Simulation summary

Formula & Space group & Case & Method & Local magnetic moment on Na [μB] & Trace of the relaxation volume tensor [Å^3] & d_min(Na-Si) [Å] & d_min(Na-Ta) [Å] \\
\hline
tantalum disilicide & P6222 & added Na atom, having taken the site of one Si, which it pushed off & r2SCAN meta-GGA & 0 & 23.9 & 2.31 & 2.54 \\